Simulation summary

Compound  Space group  System  Theory  Computed band gap [eV]
In3AlP3As  Amm2  +2.4% (010) biaxial strain, out-of-plane dimension fixed  DD-RSH-CAM  1.27